Simulation summary

- bare W(110) slab, reaction TaCl5 → TaCl4* + Cl* at a full inhibitor layer of butanethiol (bound by BuSH → C4H9* + S* + ½ H2; 2.7 per nm²), less one molecule per cell,, simulation cell cross-section 1.48 nm²: rev-vdW-DF2//r²SCAN+rVV10 (remark: not checked against measurements; the inhibitors move aside, over an unknown barrier) reaction energy with the products still adsorbed, referenced to the separated reactants -2.79 eV
- bond scission of adsorbed MoH₂ that gives MoH* and H* on molybdenum (110): r²SCAN+rVV10//rev-vdW-DF2 (remark: this method puts whole depositions too far uphill) surface reaction energy ΔE, each adsorbate in its own cell -0.06 eV
- the reaction Pt(MeCp)(CH3)3* → Pt(MeCp)(CH2)(CH3)2* + H* on Si-terminated PtSi(011) (axes b < a < c): RPBE//rev-vdW-DF2 (remark: this method puts whole depositions too far uphill) surface reaction energy ΔE, each adsorbate in its own cell -0.95 eV
- CH₃C(C)C(CH₂)(CH₃)O* + O* → CH₃C(C)C(CH)(CH₃)O* + OH* on Ru(0001): RPBE//rev-vdW-DF2 (remark: not checked against measurements) surface reaction energy ΔE, each adsorbate in its own cell 0.61 eV